Simulation summary

tetragonal AgGa5Se4S4 in P-42m, No. 111 by r2SCAN → mean on site force constant (Ag) 55 N/m, mean on site force constant (Ga) 164 N/m, mean on site force constant (Se) 138 N/m, mean on site force constant (S) 140 N/m